Calculated properties

compound	system	functional	remark	thermochemical threshold at 0 K [eV]
Cl⁻ + SbCl(SH)⁺ ion-pair channel of gas-phase SbCl2(SH) under electron impact	-	CCSD(T)//ωB97X-D3(BJ)	not checked against measurements	7.55
the gas-phase ion-pair formation e⁻ + AlH(OH)2 → Al(OH)2⁺ + H⁻ + e⁻	-	CCSD(T)//ωB97X-D3(BJ)	not checked against measurements; a structure keeps a stray imaginary mode	10.20
gas-phase electron-impact dissociative ionization e + CoHCl → CoH⁺ + Cl + 2e	-	B2GP-PLYP-D3(BJ)//ωB97X-D3(BJ)	not checked against measurements	11.96
the gas-phase dissociative ionization e⁻ + GaH2(NEtMe) → GaH2 + NEtMe⁺ (rearranged) + 2 e⁻	-	r²SCAN-D4//ωB97X-D3(BJ)	not checked against measurements	8.55
the gas-phase dissociative electron attachment e⁻ + AlClBr2 → AlClBr + Br⁻	-	B2GP-PLYP-D3(BJ)//ωB97X-D3(BJ)	not checked against measurements	0.93
gas-phase dissociative ionization e⁻ + HNEt2 → NHEt⁺ (rearranged) + C2H5 + 2 e⁻	parent molecule: diethylamine	ωB97M-V//ωB97X-D3(BJ)	-	8.72
gas-phase dissociative ionization e⁻ + Hf(OiPr)2 → Hf(OiPr)⁺ + OiPr + 2 e⁻	-	ωB97M-V//ωB97X-D3(BJ)	not checked against measurements	11.16
gas-phase dissociative electron attachment e⁻ + Ta(NtBu)(NEtMe)2 → Ta(NEtMe)2⁻ + NtBu	-	PBE0-D3(BJ)//ωB97X-D3(BJ)	not checked against measurements; a ground state's spin is unsure	5.76
Ru(PF3)2⁺ + PF3 + 2e⁻ channel in electron ionization of gas-phase Ru(PF3)3	-	ωB97M-V//ωB97X-D3(BJ)	not checked against measurements; a ground state's spin is unsure	8.67
gas-phase dissociative ionization e⁻ + GaH(OMe) → GaH + OCH3⁺ (rearranged) + 2 e⁻	-	CCSD(T)//ωB97X-D3(BJ)	not checked against measurements	9.50
gas-phase EI fragmentation pathway WHCl3 + e⁻ → WHCl2 + Cl⁺ + 2e⁻	-	B2GP-PLYP-D3(BJ)//ωB97X-D3(BJ)	not checked against measurements	17.25
ion-pair dissociation of gaseous Cu(NH2) into Cu⁺ and NH2⁻ by electron impact	-	r²SCAN-D4//ωB97X-D3(BJ)	not checked against measurements	10.32